DFT results

Crystal; Space group; Theory; Result
NbRu4Ga3; No. 47; r²SCAN; "ε″ (interband, 3 eV) 23; ε″ (interband, 5 eV) 11"
PbYInBr6; P-31c; r2SCAN+rVV10 shifted to the HSE06 gap; "direct-transition absorption onset at α = 1 × 10⁴ cm⁻¹ 3.82 eV; computed optical absorption onset relative to Eg 0.06 eV; direct-transition absorption onset at α = 10 × 10⁴ cm⁻¹ 3.99 eV; absorption coefficient at 589 nm from direct transitions 0.00 per μm; ideal solar cell efficiency for a 0.5 μm thick absorber with direct absorption only 0.2 %"
C26H18Cl6N2O2; No. 2; r2SCAN+rVV10; formation energy per atom -0.10 eV atom⁻¹
YRh2GaGe; I4mm; r²SCAN; "elastic constant C11 217 GPa; elastic constant C12 112 GPa; elastic constant C13 92.3 GPa; elastic constant C33 222 GPa; elastic constant C44 63.5 GPa; elastic constant C66 95.4 GPa"
Ca4RuGa; No. 15; r²SCAN; "unscreened intraband plasma energy 2.51 eV; lowest of the three principal unscreened plasma energies 1.43 eV; energy of the lowest plasmon mode 9.92 eV; localized surface plasmon resonance quality factor −ε1/ε2 at 633 nm 0.24; fraction of incident sunlight absorbed by an opaque specimen 43 %; luminous transmittance of a 10 nm thick film 34 %"
Y6As5P; No. 12; r²SCAN; band center ε_3p − EF of occupied P states -2.36 eV
MgFe4Al8; No. 139; r²SCAN; formation energy per atom -0.22 eV atom⁻¹
NaGaSbH; No. 156; r²SCAN; "electron density-of-states effective mass 0.99 m_e; effective density of states at the conduction band edge at 300 K 2.5e+19 per cm³; energy separation to the next conduction band 1.28 eV; effective mass of holes 0.38 m_e; density of states effective mass of holes 1.2 m_e; hole effective density of states (Nv) at 300 K 3.4e+19 per cm³"
Sr3Zn4Sn4; No. 71; r²SCAN; density ρ 5.70 g/cm³
Sr8V6O19; No. 5; r2SCAN+U; "Pugh's ductility index (B/G) 1.75; longitudinal wave speed cL 6.94 km s⁻¹; shear wave velocity 3.95 km s⁻¹; average sound speed v_avg 4.39 km s⁻¹; Debye temperature (ΘD) 559 K; amorphous limit of the lattice thermal conductivity 1.5 W/m·K"
Au(O2)F; No. 20; r2SCAN+rVV10; "Au 5d orbital occupancy per atom 9.0; VBM-referenced center of mass of the occupied Au 5d partial DOS -3.47 eV; O 2p orbital occupancy per atom 4.1; VBM-referenced center of mass of the occupied O 2p partial DOS -4.92 eV; F 2p orbital occupancy per atom 5.6; VBM-referenced center of mass of the occupied F 2p partial DOS -4.76 eV"
Na2Pa2HfSe6; No. 12; r2SCAN+rVV10; formation energy per atom -1.49 eV atom⁻¹